An O atom (bonded to 3 In and 1 Zn; 3.87 Å from the defect) at interstitial H (charge -1; as H on metal; nearest metals In at 1.8 Å, In at 3.1 Å, In at 3.4 Å, In at 3.5 Å and In at 3.5 Å) in amorphous phase of In-Ga-Zn-O with 4:1:1 cation stoichiometry was studied in LAK on r2SCAN geometries (remark: such values missed their lab check; a learned potential made the glass; usually not the lowest form at this charge; the sign means little, as η is near 1), where its quadrupole coupling C_Q of ¹⁷O equals -1.67 MHz.
the reaction AlH3Cl* → AlH3* + Cl* on Al/Ru-terminated RuAl(110) was studied in harmonic transition-state theory on rev-vdW-DF2 (remark: this method missed its lab check on barriers; the saddle is mainly another motion than the bond's breaking), where its log10 of the forward rate constant in s⁻¹ (200 °C) equals 11.1, its log10 of the forward rate constant in s⁻¹ (300 °C) equals 11.4, its log10 of the forward rate constant in s⁻¹ (400 °C) equals 11.6 and its log10 of the backward rate constant in s⁻¹ (300 °C, per site at unit coverages) equals 8.1.
Within PBEsol ΔSCF on r2SCAN+rVV10 geometries, a Sn atom (bonded to 3 N, and to As of the surface) of intact adsorbed Sn(NMe2)4 on pristine GaAs (110) facet (surface coverage 0.74 nm⁻²) (remark: not checked against measurements; partly dissociated, with a bond stretched by over 18%) is found to have a core-level Sn 3d5/2 binding-energy shift (relative to Sn bonded to 4 N in gaseous Sn(NMe2)4) of -0.55 eV.
Within r2SCAN, interfacial Y in the Cu(111)/SiO₂(0001) coincidence interface (crystalline SiO₂, α-quartz structure, O-terminated) (solute occupying the most compressed Cu site, one per 0.66 nm², surface cells matched 4:1, rotated by 0°, SiO₂ strained 2.8% and 2.8%) (remark: not checked against measurements; an idealized interface, with no sites tried inside the SiO2; may depend strongly on the coverage) is found to have a segregation energy from a substitutional site in bulk Cu (negative if bound) of 0.00 eV.
Mercury incorporated on the tin sublattice (HgSn) in rutile SnO₂ (charge +1, spin 1/2, about C2h symmetry, nucleus: Sn with 6 O at 2.03 to 2.09 Å, 2.03 Å from the atom with the most spin, mean of 2 alike) was studied in PBEsol on HSE06 geometries (remark: the isotropic part lacks core polarization), where its isotropic ¹¹⁹Sn hyperfine coupling a equals 125 MHz and its axial ¹¹⁹Sn hyperfine coupling b (A∥ = a + 2b) equals -2.87 MHz.
Se diffusion in the Rh bulk was studied in PBEsol (remark: the same calculation in r2SCAN missed its lab check), where its migration barrier of the pair of substitutional Se and a vacancy on Rh sites equals 1.56 eV.
Within rev-vdW-DF2//r2SCAN+rVV10, the ligand transfer F* + HBr → Br* + HF, which hands Br to a top Hf atom (originally bonded to 5 F and 3 O) on fluorinated monoclinic HfO₂(1̄11) surface at a F coverage of 18.3 nm⁻² (in-plane supercell area: 1.31 nm2) (remark: not checked against measurements; a surface atom is also pulled from its site; other bonds change too; the product has a lower form; the starting site has a lower form; the surface is metastable, as it has a lower form) is found to have a reaction energy (from the separated reactants to the separated products) of 0.68 eV and a desorption energy of the gaseous product of 0.79 eV.
A Hf atom (in a molecule with no bond to the surface; bonded to 2 Cl and 10 C) of intact adsorbed HfCp2Cl2 on silanol-terminated SiO₂ (α-cristobalite, (101) face) with 4.9 single ≡Si–OH sites per nm² (surface coverage 0.61 nm⁻²) was studied in HSE06 ΔSCF on r2SCAN+rVV10 geometries (remark: not checked against measurements; less sure for a transition metal in a compound), where its core-level Hf 4f7/2 binding-energy shift (relative to Hf bonded to 2 Cl and 10 C in gaseous HfCp2Cl2) equals 0.07 eV.
solid CB4F6O (SMILES [O+]#C[B-](B(F)F)(B(F)F)B(F)F) (P21/c molecular crystal with 8 formula units in the primitive unit cell) was studied in rev-vdW-DF2, where its mean B-F bond length equals 1.342 Å, its mean B-C bond length equals 1.497 Å, its mean B-B bond length equals 1.703 Å, its shortest intermolecular F-B contact equals 2.81 Å, its shortest intermolecular F-C contact equals 2.85 Å and its shortest intermolecular F-O contact equals 2.80 Å.
The recoil ejection of F from the surface of bare buckled-dimer Ge(100)-p(2×2) + F (6.3 nm⁻²) (F knocked outward at 0° to the surface normal, no atom higher, 1 F-Ge bond to the substrate, 1.28 nm² supercell at 0 K) was studied in r2SCAN molecular dynamics (remark: not checked against measurements), where its outward kinetic energy left to the F once it has escaped (estimated after a recoil of 5.165 eV) equals 0.09 eV and its outward kinetic energy left to the F once it has escaped (estimated after a recoil of 6.809 eV) equals 1.93 eV.
An F atom (bonded to C; accepting an H bond from O; one of 2 alike) of intact adsorbed CF2 on OH-terminated MgO(111) with a bridging OH density of 13.1 nm⁻² (surface coverage 1.09 nm⁻²) was studied in r2SCAN on r2SCAN+rVV10 geometries (remark: at best metastable, as a reacted form is lower), where its Bader charge of F (ground state) equals -0.71 e, its Bader charge of F (with the core hole, counting its charge) equals 0.04 e and its adsorbate's gain of Bader electrons with the core hole (which overstates the charge transfer) equals 0.22.
Within r2SCAN with a full core hole, an O atom (neighbours Ga at 1.84 Å (which has 4 O), Ga at 1.86 Å (4 O), In at 2.12 Å (6 O)) in amorphous In-Ga-Zn oxide (In:Ga:Zn = 4:2:3) (defect-free, quenched sample 5, 1 eV broadening, energy scale calibrated to ZnO's measured peak) (remark: such values missed their lab check; a learned potential made the glass) is found to have an onset of the O K-edge absorption (where the cross-section reaches 0.25 Mb) of 532.54 eV, a centroid of the O K-edge absorption (over 528 to 548 eV) of 538.73 eV, a peak energy of the O K-edge absorption (1st of 2 peaks) of 534.1 eV and a peak energy of the O K-edge absorption (2nd of 2 peaks) of 538.1 eV.
Within HSE06, the oxygen-zinc pair (OP–ZnGa) in cubic GaP (charge -1, spin 1/2, about Cs symmetry, nucleus: Ga with 4 P at 2.35 to 2.37 Å, 3.92 Å from the atom with the most spin, mean of 2 alike) (remark: this charge is never the stable one) is found to have a net spin on the atom (in its Voronoi cell) of 0.027 electrons, a net s spin on the atom (in its PAW sphere) of 0.009 electrons, a net p spin on the atom (in its PAW sphere) of 0.010 electrons and a net d spin on the atom (in its PAW sphere) of 0.004 electrons.
Within ωB97X-D3(BJ), the transition state of the gas-phase ligand exchange SiF4 + SiH(CH3)3 → SiHF3 + SiF(CH3)3 (singlet path) is found to have a Si-F distance (forming bond) of 1.97 Å and a Si-F Mayer bond order (forming bond) of 0.42.
Within r2SCAN, Pt₂Si (space group I4/mmm, tetragonal) (under uniaxial tension along [001], all other stress components relaxed) is found to have a transverse strain (along [100], at 1% tensile strain) of -0.3 %, a transverse strain (along [100], at 2.5% tensile strain) of -0.7 %, a transverse strain (along [100], at 5% tensile strain) of -1.4 %, a transverse strain (along [100], at 7.5% tensile strain) of -2.0 %, a transverse strain (along [100], at 10% tensile strain) of -2.6 % and a transverse strain (along [100], at 12.5% tensile strain) of -3.1 %.
the first transition state in the aqueous cleavage of the Si-O bond of SiH(SiH3)2-OH (a cluster model of silicon) by F⁻ (3 further explicit waters, etchant at 1 mol/L, associative path; at this point: Si-F forms) was studied in B3LYP-D4/C-PCM, where its magnitude of the imaginary frequency equals 81 cm-1.